Relaxed structures from a DFT study of the etch step (*O)3Si(OSi(CH3)3) + HF(g) + H2O(g) → (*O)2SiF(OSi(CH3)3) + *OH + H2O(g) (HF breaking the Si-O back bond, with H2O as the proton's relay) on amorphous SiO2 with 2.1 OSiMe3 and 2.1 OH per nm²

They can include metastable forms, forms that only their symmetry keeps from distorting, and reference structures, such as a clean host or a free molecule. Many lattices were held, and may come from another functional. Learned potentials proposed many of the starting structures, and made any amorphous part.

A slab (9 C, 1 F, 39 H, 61 O and 32 Si atoms), relaxed in r2SCAN+rVV10 with the first 34 atoms held:
142
Lattice="12.0481 0 0 -0.1842 12.0409 0 0 0 27.5" pbc="T T F"
H 6.495 8.504 6
H 1.397 2.37 6.221
H 5.891 4.253 6.189
H 11.44 11.547 6.235
O 0.269 11.591 6.618
O 0.771 2.226 6.933
O 8.161 3.645 7.092
H 10.633 4.226 7.212
Si 6.606 3.958 7.436
Si 6.571 8.685 7.449
Si 0.771 0.764 7.654
O 7.192 10.182 7.743
H 2.94 4.14 7.884
Si 9.444 3.98 8.027
O 5.941 2.668 8.148
O 7.549 7.546 8.092
O 5.076 8.57 8.086
O 2.237 0.405 8.21
O 6.488 5.182 8.481
O 9.145 0.083 8.704
O 11.695 0.874 8.784
O 9.067 5.368 8.81
O 3.884 10.753 8.875
O 9.703 2.679 8.951
Si 7.654 6.183 8.968
Si 7.948 10.878 9
Si 3.326 0.06 9.347
Si 10.2 1.178 9.301
Si 4.285 9.267 9.312
O 8.806 9.659 9.647
O 2.968 8.441 9.835
O 6.863 11.426 10.101
O 5.329 9.28 10.562
O 2.308 11.819 10.685
Si 3.014 4.3 9.33
O 3.026 5.896 9.46
O 4.473 1.16 9.66
Si 5.36 2.514 9.662
O 4.379 3.743 9.992
O 1.8 3.615 10.162
O 7.297 6.477 10.508
Si 2.86 7.022 10.575
O 6.535 2.616 10.784
O 10.342 1.092 10.905
Si 9.185 9.476 11.218
O 1.415 6.796 11.277
O 10.662 10.034 11.477
O 11.731 3.269 11.557
O 4.139 7.032 11.586
Si 1.298 3.325 11.679
O 9.008 7.966 11.745
Si 7.095 11.497 11.705
O 9.041 3.167 11.753
Si 10.453 2.357 11.928
Si 4.986 8.392 11.921
Si 7.605 2.443 11.986
Si 7.674 7.059 11.957
Si 2.005 0.302 12.134
O 7.948 0.865 12.066
O 8.15 10.349 12.112
O 1.98 1.938 12.219
O 0.306 11.861 12.344
O 6.42 7.943 12.53
O 1.677 4.589 12.66
Si 1.15 6.137 12.74
O 5.845 11.332 12.72
Si 11.409 10.639 12.774
O 4.009 9.254 12.876
O 7.999 5.865 12.972
O 11.677 6.194 13.304
O 0.275 9.408 13.285
O 2.741 11.614 13.258
O 10.74 1.82 13.416
O 7.071 2.813 13.474
O 1.916 7.191 13.734
O 10.326 11.25 13.842
Si 3.371 10.283 13.955
Si 1.128 8.505 14.327
H 7.904 10.281 14.274
Si 5.935 11.329 14.372
Si 10.276 0.712 14.491
O 9.34 4.171 14.508
Si 8.582 5.61 14.461
O 8.729 1.058 14.839
Si 7.357 1.932 14.827
O 9.646 6.794 14.816
O 6.2 0.798 14.913
Si 11.244 6.564 14.861
O 2.281 9.496 14.873
O 7.152 10.369 14.876
O 4.553 10.738 14.947
H 10.113 4.134 15.091
O 0.009 7.903 15.34
O 7.35 5.674 15.522
H 2.071 3.428 15.624
O 11.15 0.822 15.828
H 7.064 4.781 15.786
O 11.635 5.321 15.805
O 7.193 2.91 16.095
H 0.633 2.578 16.201
H 2.567 6.337 16.248
H 7.424 8.875 16.245
H 10.439 9.752 16.293
H 7.213 7.342 16.389
H 1.304 11 16.418
C 1.407 3.295 16.486
O 7.515 8.135 16.865
H 9.08 10.717 16.893
Si 0.671 4.915 17.017
H 4.345 3.082 17.118
C 10.122 10.434 17.087
C 1.997 6.21 17.174
Si 11.198 11.943 17.205
H 1.997 2.853 17.295
C 0.955 11.531 17.306
H 1.745 0.395 17.409
H 8.92 7.667 17.358
H 1.586 7.181 17.462
H 5.822 0.462 17.65
H 5.092 4.625 17.551
Si 6.721 2.766 17.7
F 9.726 7.246 17.695
C 5.046 3.562 17.807
H 7.575 0.442 17.866
H 2.704 5.902 17.952
H 10.138 9.861 18.019
C 6.655 0.964 18.149
H 1.158 10.891 18.17
H 8.125 4.717 18.302
H 10.918 4.08 18.482
C 11.746 4.784 18.588
C 10.892 0.936 18.67
H 9.822 1.159 18.672
H 11.439 1.883 18.692
H 8.941 3.2 18.69
C 7.972 3.706 18.694
H 4.632 3.484 18.817
H 11.309 5.754 18.844
H 6.526 0.838 19.228
H 0.322 4.449 19.423
H 11.117 0.403 19.599
H 7.657 3.799 19.737

A slab (9 C, 1 F, 39 H, 61 O and 32 Si atoms), relaxed in r2SCAN+rVV10 with the first 34 atoms held:
142
Lattice="12.0481 0 0 -0.1842 12.0409 0 0 0 27.5" pbc="T T F"
H 6.495 8.504 6
H 1.397 2.37 6.221
H 5.891 4.253 6.189
H 11.44 11.547 6.235
O 0.269 11.591 6.618
O 0.771 2.226 6.933
O 8.161 3.645 7.092
H 10.633 4.226 7.212
Si 6.606 3.958 7.436
Si 6.571 8.685 7.449
Si 0.771 0.764 7.654
O 7.192 10.182 7.743
H 2.94 4.14 7.884
Si 9.444 3.98 8.027
O 5.941 2.668 8.148
O 7.549 7.546 8.092
O 5.076 8.57 8.086
O 2.237 0.405 8.21
O 6.488 5.182 8.481
O 9.145 0.083 8.704
O 11.695 0.874 8.784
O 9.067 5.368 8.81
O 3.884 10.753 8.875
O 9.703 2.679 8.951
Si 7.654 6.183 8.968
Si 7.948 10.878 9
Si 3.326 0.06 9.347
Si 10.2 1.178 9.301
Si 4.285 9.267 9.312
O 8.806 9.659 9.647
O 2.968 8.441 9.835
O 6.863 11.426 10.101
O 5.329 9.28 10.562
O 2.308 11.819 10.685
Si 2.998 4.307 9.332
O 2.988 5.9 9.481
O 4.47 1.165 9.661
Si 5.349 2.523 9.658
O 4.37 3.753 9.987
O 1.79 3.603 10.153
O 7.299 6.469 10.508
Si 2.819 7.031 10.594
O 6.525 2.632 10.784
O 10.339 1.074 10.906
Si 9.199 9.49 11.219
O 1.366 6.818 11.286
O 11.712 3.271 11.542
O 10.679 10.025 11.507
O 4.117 7.038 11.589
O 9.047 3.161 11.729
Si 1.278 3.342 11.672
O 9.009 7.98 11.738
Si 7.094 11.501 11.703
Si 10.453 2.344 11.921
Si 7.684 7.071 11.943
Si 4.981 8.386 11.917
Si 7.606 2.456 11.972
Si 2.013 0.307 12.136
O 7.929 0.878 12.075
O 8.165 10.368 12.108
O 1.949 1.943 12.21
O 0.336 11.813 12.391
O 6.416 7.92 12.525
O 1.624 4.618 12.639
O 5.844 11.331 12.711
Si 1.101 6.177 12.776
Si 11.414 10.611 12.824
O 8.071 5.877 12.949
O 4.034 9.273 12.875
O 2.787 11.651 13.249
O 10.754 1.811 13.413
O 0.203 9.368 13.417
O 7.116 2.869 13.47
O 11.69 6.326 13.456
O 2 7.22 13.681
Si 3.402 10.31 13.946
O 10.321 11.26 13.865
H 7.94 10.332 14.305
O 9.56 4.151 14.387
Si 8.713 5.516 14.371
Si 1.195 8.479 14.353
Si 5.951 11.35 14.362
Si 10.276 0.72 14.503
H 10.499 4.126 14.641
H 2.715 3.365 14.703
O 8.73 1.077 14.833
Si 7.359 1.941 14.798
O 9.744 6.77 14.843
O 6.181 0.841 14.866
O 2.309 9.537 14.858
O 7.182 10.446 14.89
O 4.575 10.761 14.95
H 1.426 2.235 15.144
Si 11.473 6.43 15.214
O 0.105 4.932 15.385
C 2.136 2.969 15.542
O 7.561 5.525 15.514
O 0.277 7.813 15.498
H 9.285 7.28 15.674
H 7.272 4.618 15.757
O 11.116 0.838 15.869
H 10.929 9.724 15.977
O 7.208 2.918 16.078
H 2.957 6.082 16.099
H 2.826 2.429 16.199
H 1.592 11.59 16.332
Si 1.238 4.322 16.447
F 10.938 6.409 16.828
H 7.906 7.026 16.806
O 8.592 7.717 16.828
H 9.481 10.282 16.821
C 10.573 10.215 16.883
C 2.397 5.69 16.953
Si 11.321 11.891 17.16
C 1.125 11.859 17.284
H 1.852 6.521 17.41
H 9.269 7.4 17.447
H 7.687 0.273 17.526
H 1.695 0.797 17.582
H 11.658 2.907 17.58
H 5.942 0.451 17.7
Si 7.031 2.665 17.73
H 4.61 3.138 17.677
H 3.119 5.317 17.686
H 10.821 9.556 17.722
C 0.338 3.646 17.923
C 6.905 0.837 18.046
H 5.532 4.616 17.972
H 1.454 11.126 18.027
H 9.443 3.032 18.109
C 5.471 3.549 18.212
H 8.538 4.528 18.316
H 11.846 4.436 18.45
C 8.519 3.451 18.515
H 1.014 3.152 18.629
C 10.772 0.497 18.749
H 9.685 0.593 18.686
H 6.991 0.619 19.115
H 11.182 1.453 19.078
H 5.275 3.461 19.285
H 10.799 11.802 19.534
H 8.536 3.309 19.6

A slab (9 C, 1 F, 39 H, 61 O and 32 Si atoms), relaxed in r2SCAN+rVV10 with the first 34 atoms held:
142
Lattice="12.0481 0 0 -0.1842 12.0409 0 0 0 27.5" pbc="T T F"
H 6.495 8.504 6
H 1.397 2.37 6.221
H 5.891 4.253 6.189
H 11.44 11.547 6.235
O 0.269 11.591 6.618
O 0.771 2.226 6.933
O 8.161 3.645 7.092
H 10.633 4.226 7.212
Si 6.606 3.958 7.436
Si 6.571 8.685 7.449
Si 0.771 0.764 7.654
O 7.192 10.182 7.743
H 2.94 4.14 7.884
Si 9.444 3.98 8.027
O 5.941 2.668 8.148
O 7.549 7.546 8.092
O 5.076 8.57 8.086
O 2.237 0.405 8.21
O 6.488 5.182 8.481
O 9.145 0.083 8.704
O 11.695 0.874 8.784
O 9.067 5.368 8.81
O 3.884 10.753 8.875
O 9.703 2.679 8.951
Si 7.654 6.183 8.968
Si 7.948 10.878 9
Si 3.326 0.06 9.347
Si 10.2 1.178 9.301
Si 4.285 9.267 9.312
O 8.806 9.659 9.647
O 2.968 8.441 9.835
O 6.863 11.426 10.101
O 5.329 9.28 10.562
O 2.308 11.819 10.685
Si 3.001 4.291 9.333
O 2.941 5.883 9.51
O 4.468 1.17 9.664
Si 5.361 2.524 9.665
O 4.381 3.76 9.986
O 1.803 3.537 10.131
O 7.248 6.49 10.49
Si 2.809 7.034 10.605
O 6.544 2.639 10.783
O 10.38 1.1 10.903
Si 9.198 9.46 11.222
O 1.364 6.796 11.347
O 11.736 3.33 11.573
O 4.104 7.046 11.601
O 10.682 9.967 11.564
Si 1.312 3.31 11.66
O 8.985 7.94 11.701
Si 7.12 11.5 11.707
O 9.066 3.178 11.774
Si 10.48 2.366 11.918
Si 7.632 7.073 11.938
Si 4.968 8.405 11.918
O 7.964 0.882 12.042
Si 7.616 2.459 11.987
Si 2.025 0.273 12.147
O 8.175 10.354 12.101
O 1.915 1.903 12.225
O 0.395 11.69 12.438
O 6.402 7.981 12.529
O 1.795 4.571 12.6
O 5.884 11.332 12.737
Si 1.252 6.1 12.828
O 7.884 5.856 12.941
O 4.004 9.289 12.858
Si 11.403 10.555 12.892
O 2.86 11.695 13.248
O 10.8 1.836 13.399
O 7.084 2.832 13.475
O 0.116 9.278 13.547
O 2.029 7.26 13.694
O 11.94 5.941 13.765
Si 3.442 10.345 13.945
O 10.362 11.284 13.913
H 10.196 4.551 13.953
H 7.707 9.853 14.341
Si 1.232 8.505 14.428
Si 6.015 11.338 14.389
Si 10.317 0.759 14.507
H 4.065 4.214 14.511
Si 8.454 5.819 14.467
O 9.441 4.524 14.552
O 9.094 7.296 14.703
O 8.778 1.132 14.807
Si 7.384 1.946 14.818
O 6.241 0.81 14.935
O 2.32 9.606 14.853
O 7.285 10.502 14.915
O 4.627 10.736 14.95
H 3.166 2.878 15.239
Si 0.168 6.167 15.396
H 1.926 0.155 15.531
C 3.771 3.762 15.464
O 7.307 5.592 15.603
H 3.954 6.987 15.601
H 9.076 7.584 15.641
O 0.484 7.749 15.656
H 7.114 4.649 15.772
O 1.353 5.196 15.824
O 11.155 0.956 15.855
H 4.684 3.421 15.962
O 7.264 2.911 16.106
H 11.316 9.95 16.223
F 10.972 5.845 16.307
Si 2.848 4.975 16.524
C 1.773 0.349 16.596
C 3.738 6.606 16.603
H 2.136 1.362 16.794
Si 12.023 0.2 17.049
H 4.7 6.491 17.114
H 7.974 6.806 17.123
H 3.163 7.365 17.141
H 2.222 11.691 17.15
C 11.246 10.484 17.173
H 10.029 3.224 17.337
H 8.576 0.383 17.438
O 8.608 7.491 17.394
H 10.194 10.452 17.478
Si 7.658 2.672 17.722
H 9.362 7.001 17.741
H 6.852 0.334 17.811
H 9.11 4.645 17.813
H 11.824 9.917 17.91
C 7.791 0.846 18.042
C 9.247 3.579 18.014
H 2.087 3.314 18.208
C 2.515 4.32 18.236
H 6.094 4.468 18.391
H 5.326 2.876 18.498
H 11.952 2.154 18.58
C 11.704 1.091 18.651
C 6.255 3.424 18.681
H 3.428 4.278 18.836
H 1.804 4.968 18.758
H 10.659 1.009 18.959
H 9.602 3.468 19.043
H 8.021 0.655 19.096
H 0.273 0.658 19.446
H 6.448 3.405 19.758

A slab (9 C, 1 F, 39 H, 61 O and 32 Si atoms), relaxed in r2SCAN+rVV10 with the first 34 atoms held:
142
Lattice="12.0481 0 0 -0.1842 12.0409 0 0 0 27.5" pbc="T T F"
H 6.495 8.504 6
H 1.397 2.37 6.221
H 5.891 4.253 6.189
H 11.44 11.547 6.235
O 0.269 11.591 6.618
O 0.771 2.226 6.933
O 8.161 3.645 7.092
H 10.633 4.226 7.212
Si 6.606 3.958 7.436
Si 6.571 8.685 7.449
Si 0.771 0.764 7.654
O 7.192 10.182 7.743
H 2.94 4.14 7.884
Si 9.444 3.98 8.027
O 5.941 2.668 8.148
O 7.549 7.546 8.092
O 5.076 8.57 8.086
O 2.237 0.405 8.21
O 6.488 5.182 8.481
O 9.145 0.083 8.704
O 11.695 0.874 8.784
O 9.067 5.368 8.81
O 3.884 10.753 8.875
O 9.703 2.679 8.951
Si 7.654 6.183 8.968
Si 7.948 10.878 9
Si 3.326 0.06 9.347
Si 10.2 1.178 9.301
Si 4.285 9.267 9.312
O 8.806 9.659 9.647
O 2.968 8.441 9.835
O 6.863 11.426 10.101
O 5.329 9.28 10.562
O 2.308 11.819 10.685
Si 3.019 4.292 9.329
O 3.02 5.889 9.45
O 4.472 1.163 9.662
Si 5.366 2.514 9.665
O 4.389 3.748 9.992
O 1.815 3.579 10.151
O 7.322 6.412 10.541
Si 2.85 7.015 10.565
O 6.545 2.623 10.787
O 10.341 1.086 10.906
Si 9.199 9.479 11.218
O 1.402 6.768 11.259
O 10.679 10.009 11.527
O 11.746 3.256 11.555
O 4.135 7.024 11.572
Si 1.313 3.303 11.671
O 9.009 7.958 11.705
Si 7.103 11.48 11.709
O 9.058 3.173 11.759
Si 10.465 2.349 11.928
Si 4.959 8.399 11.907
Si 7.619 2.446 11.987
Si 7.66 7.093 11.961
Si 2.001 0.276 12.137
O 7.924 0.864 12.089
O 8.174 10.357 12.092
O 1.967 1.91 12.227
O 0.324 11.793 12.386
O 6.408 8.004 12.488
O 1.726 4.566 12.634
Si 1.185 6.108 12.733
O 5.839 11.279 12.704
Si 11.394 10.604 12.849
O 3.972 9.24 12.865
O 7.932 6.084 13.193
O 11.727 6.095 13.343
O 2.757 11.603 13.253
O 10.719 1.837 13.428
O 0.189 9.346 13.429
O 7.134 2.849 13.484
O 1.965 7.193 13.675
O 10.347 11.278 13.908
Si 3.363 10.266 13.956
Si 5.931 11.32 14.347
Si 1.161 8.445 14.37
Si 10.288 0.74 14.537
Si 8.26 6.536 14.731
O 6.184 0.804 14.849
Si 7.348 1.923 14.819
O 9.769 7.136 14.773
O 7.184 10.423 14.833
O 8.747 1.116 14.893
Si 11.248 6.508 14.861
H 7.229 8.589 14.876
O 2.285 9.484 14.89
O 4.552 10.724 14.933
H 4.121 2.913 15.24
O 7.27 7.706 15.297
H 2.027 0.302 15.379
H 4.661 4.587 15.446
O 0.191 7.695 15.431
H 7.695 10.749 15.61
H 7.736 4.473 15.698
O 11.322 5.234 15.829
O 8.187 5.332 15.777
O 11.165 0.903 15.865
C 4.381 3.674 15.983
O 7.116 2.896 16.086
H 11.292 9.986 16.086
C 1.866 0.544 16.431
H 2.091 1.608 16.556
H 3.48 3.897 16.562
H 7.638 8.291 16.91
Si 0.123 0.177 16.968
C 11.606 10.398 17.047
H 2.411 12.017 17.018
Si 5.765 3.099 17.082
F 8.367 11.039 17.072
H 5.014 0.742 17.209
H 10.308 2.691 17.222
H 0.419 9.821 17.398
H 8.21 10.104 17.409
Si 11.184 5.001 17.47
H 1.3 3.837 17.626
H 9.03 3.854 17.576
O 7.926 8.749 17.738
H 10.78 10.238 17.746
C 10.056 3.575 17.812
H 6.546 5.325 17.835
C 5.4 1.481 17.916
H 1.503 5.573 17.889
H 9.354 6.504 17.945
H 10.874 7.459 17.851
H 8.728 8.287 18.017
C 0.86 4.715 18.108
C 10.415 6.535 18.218
C 6.226 4.401 18.323
H 6.304 1.069 18.376
C 11.888 0.886 18.663
H 4.653 1.615 18.705
H 0.139 1.932 18.751
H 10.101 3.296 18.87
H 10.839 0.801 18.96
H 7.034 4.063 18.979
H 5.362 4.634 18.953
H 0.872 4.547 19.189
H 10.483 6.524 19.31
H 0.436 0.308 19.378

A slab (9 C, 1 F, 39 H, 61 O and 32 Si atoms), relaxed in r2SCAN+rVV10 with the first 34 atoms held:
142
Lattice="12.0481 0 0 -0.1842 12.0409 0 0 0 27.5" pbc="T T F"
H 6.495 8.504 6
H 1.397 2.37 6.221
H 5.891 4.253 6.189
H 11.44 11.547 6.235
O 0.269 11.591 6.618
O 0.771 2.226 6.933
O 8.161 3.645 7.092
H 10.633 4.226 7.212
Si 6.606 3.958 7.436
Si 6.571 8.685 7.449
Si 0.771 0.764 7.654
O 7.192 10.182 7.743
H 2.94 4.14 7.884
Si 9.444 3.98 8.027
O 5.941 2.668 8.148
O 7.549 7.546 8.092
O 5.076 8.57 8.086
O 2.237 0.405 8.21
O 6.488 5.182 8.481
O 9.145 0.083 8.704
O 11.695 0.874 8.784
O 9.067 5.368 8.81
O 3.884 10.753 8.875
O 9.703 2.679 8.951
Si 7.654 6.183 8.968
Si 7.948 10.878 9
Si 3.326 0.06 9.347
Si 10.2 1.178 9.301
Si 4.285 9.267 9.312
O 8.806 9.659 9.647
O 2.968 8.441 9.835
O 6.863 11.426 10.101
O 5.329 9.28 10.562
O 2.308 11.819 10.685
Si 3.006 4.293 9.333
O 2.993 5.89 9.468
O 4.473 1.163 9.661
Si 5.363 2.518 9.667
O 4.381 3.749 9.99
O 1.801 3.585 10.157
O 7.316 6.443 10.526
Si 2.845 7.022 10.58
O 6.538 2.621 10.798
O 10.35 1.1 10.907
Si 9.204 9.477 11.211
O 1.407 6.799 11.302
O 10.685 10.028 11.466
O 11.751 3.266 11.596
O 4.14 7.025 11.575
Si 1.323 3.316 11.689
O 9.012 7.967 11.721
Si 7.105 11.483 11.7
O 9.05 3.173 11.781
Si 10.463 2.359 11.936
Si 4.967 8.396 11.911
Si 7.612 2.436 12
Si 7.666 7.082 11.962
Si 2.023 0.298 12.141
O 7.947 0.856 12.065
O 8.183 10.359 12.107
O 1.999 1.928 12.221
O 0.329 11.841 12.373
O 6.413 7.991 12.505
O 1.746 4.585 12.637
O 5.851 11.276 12.699
Si 1.199 6.117 12.77
O 3.963 9.247 12.849
Si 11.424 10.617 12.777
O 7.961 5.999 13.108
O 0.26 9.368 13.299
O 2.775 11.629 13.264
O 10.704 1.826 13.437
O 11.746 6.085 13.399
O 7.112 2.777 13.505
O 1.961 7.2 13.731
O 10.33 11.239 13.831
Si 3.37 10.277 13.949
Si 1.16 8.497 14.335
H 7.956 10.252 14.297
Si 5.952 11.235 14.347
Si 10.267 0.687 14.49
Si 8.309 6.248 14.692
O 9.715 7.078 14.743
Si 7.334 1.848 14.838
O 7.152 10.252 14.833
O 6.198 0.707 14.877
O 8.728 1.011 14.874
H 4.169 3 14.944
H 5.052 4.538 14.899
Si 11.24 6.59 14.88
O 2.27 9.528 14.881
O 4.575 10.657 14.939
H 6.993 8.017 15.206
O 8.612 4.868 15.439
O 7.141 7.089 15.43
O 0.097 7.871 15.377
O 0.852 3.044 15.5
H 0.281 3.835 15.534
H 0.246 2.285 15.588
C 4.542 3.826 15.559
H 7.957 4.203 15.722
O 11.165 0.803 15.826
H 3.672 4.329 15.989
O 11.466 5.427 15.974
O 7.136 2.787 16.131
H 10.725 9.672 16.053
H 9.191 10.357 16.623
H 1.691 3.072 16.751
H 1.357 11.243 16.816
Si 5.683 3.246 16.906
C 10.257 10.244 16.854
H 4.743 0.977 17.17
Si 11.054 11.882 17.217
H 6.491 5.523 17.458
H 9.863 7.593 17.492
F 2.173 3.098 17.603
H 10.139 3.378 17.646
C 0.807 11.738 17.624
Si 11.279 5.546 17.652
H 1.446 0.68 17.789
C 5.078 1.768 17.846
H 8.885 6.158 17.796
H 10.322 9.644 17.767
C 6.175 4.642 18.025
C 9.832 6.647 18.037
H 0.987 7.258 17.974
H 11.839 3.196 18.148
H 1.662 5.615 18.054
H 9.291 0.994 18.216
C 10.949 3.824 18.232
C 0.811 6.241 18.336
H 5.868 1.362 18.485
H 4.228 2.048 18.473
H 0.955 11.147 18.533
C 10.24 0.598 18.59
H 5.322 4.938 18.644
H 6.989 4.349 18.696
H 10.755 1.397 19.122
H 9.826 6.884 19.107
H 10.64 3.823 19.282
H 9.819 11.85 19.311
H 0.774 6.274 19.43

A slab (9 C, 1 F, 39 H, 61 O and 32 Si atoms), relaxed in r2SCAN+rVV10 with the first 34 atoms held:
142
Lattice="12.0481 0 0 -0.1842 12.0409 0 0 0 27.5" pbc="T T F"
H 6.495 8.504 6
H 1.397 2.37 6.221
H 5.891 4.253 6.189
H 11.44 11.547 6.235
O 0.269 11.591 6.618
O 0.771 2.226 6.933
O 8.161 3.645 7.092
H 10.633 4.226 7.212
Si 6.606 3.958 7.436
Si 6.571 8.685 7.449
Si 0.771 0.764 7.654
O 7.192 10.182 7.743
H 2.94 4.14 7.884
Si 9.444 3.98 8.027
O 5.941 2.668 8.148
O 7.549 7.546 8.092
O 5.076 8.57 8.086
O 2.237 0.405 8.21
O 6.488 5.182 8.481
O 9.145 0.083 8.704
O 11.695 0.874 8.784
O 9.067 5.368 8.81
O 3.884 10.753 8.875
O 9.703 2.679 8.951
Si 7.654 6.183 8.968
Si 7.948 10.878 9
Si 3.326 0.06 9.347
Si 10.2 1.178 9.301
Si 4.285 9.267 9.312
O 8.806 9.659 9.647
O 2.968 8.441 9.835
O 6.863 11.426 10.101
O 5.329 9.28 10.562
O 2.308 11.819 10.685
Si 3.016 4.292 9.326
O 2.975 5.884 9.476
O 4.468 1.168 9.665
Si 5.365 2.519 9.67
O 4.392 3.758 9.989
O 1.818 3.525 10.115
O 7.325 6.436 10.531
Si 2.832 7.021 10.588
O 6.529 2.614 10.814
O 10.341 1.098 10.907
Si 9.207 9.478 11.211
O 1.402 6.773 11.315
O 11.742 3.272 11.539
O 10.685 10.028 11.489
Si 1.312 3.312 11.639
O 4.138 7.024 11.569
O 9.015 7.969 11.715
Si 7.106 11.484 11.7
O 9.039 3.176 11.782
Si 10.457 2.372 11.917
Si 4.965 8.394 11.91
Si 7.604 2.439 12.02
Si 7.671 7.084 11.967
Si 2.017 0.272 12.142
O 7.938 0.857 12.089
O 8.186 10.364 12.104
O 1.956 1.916 12.247
O 0.333 11.808 12.398
O 6.414 7.994 12.496
O 1.766 4.558 12.586
O 5.85 11.266 12.692
Si 1.231 6.097 12.804
O 3.964 9.253 12.843
Si 11.398 10.608 12.819
O 7.981 6.028 13.13
O 2.786 11.635 13.267
O 10.737 1.855 13.416
O 0.186 9.359 13.398
O 7.116 2.788 13.53
O 11.801 6.021 13.468
O 1.983 7.249 13.686
O 10.301 11.277 13.844
Si 3.374 10.271 13.953
H 1.765 2.259 14.214
H 7.994 10.281 14.302
Si 5.967 11.22 14.337
Si 1.155 8.479 14.369
Si 10.296 0.739 14.493
Si 8.323 6.31 14.716
O 9.781 7.036 14.788
O 7.177 10.244 14.82
O 6.246 0.684 14.87
O 8.775 1.092 14.92
Si 7.34 1.863 14.866
O 2.264 9.539 14.881
O 4.59 10.649 14.935
Si 11.294 6.506 14.962
O 1.582 2.517 15.129
H 7.101 8.177 15.167
H 0.713 2.137 15.342
H 1.91 4.043 15.29
F 2.216 4.957 15.337
O 7.201 7.245 15.407
O 0.164 7.79 15.44
O 8.494 4.925 15.496
H 7.779 4.317 15.735
O 11.269 0.857 15.774
O 11.433 5.335 16.038
H 3.984 1.993 16.156
O 7.07 2.767 16.165
H 10.735 9.728 16.239
H 4.868 4.967 16.361
H 9.231 10.556 16.681
H 1.41 11.143 16.727
C 10.275 10.395 16.974
C 4.468 1.847 17.125
H 4.731 0.79 17.215
Si 11.188 12 17.199
C 5.4 4.752 17.294
Si 5.918 2.975 17.385
H 6.243 5.445 17.366
H 1.666 0.666 17.543
H 0.672 2.953 17.543
C 0.949 11.752 17.511
H 9.582 3.678 17.747
H 1.824 4.281 17.695
Si 11.561 5.151 17.682
H 3.719 2.074 17.893
H 10.258 9.861 17.93
C 0.854 3.91 18.037
H 4.711 4.983 18.114
H 0.922 7.144 18.121
H 9.151 5.325 18.195
H 11.255 7.552 18.229
H 9.517 1.189 18.263
C 9.917 4.552 18.311
C 10.543 0.932 18.547
C -0.051 6.783 18.466
H 1.117 11.242 18.465
H 11.065 1.862 18.782
H 7.094 1.529 19.016
C 6.758 2.57 18.993
H 0.918 3.719 19.114
H 7.623 3.212 19.174
H 9.974 4.279 19.37
H 10.492 0.336 19.464
H -0.012 6.681 19.556
H 6.058 2.707 19.823
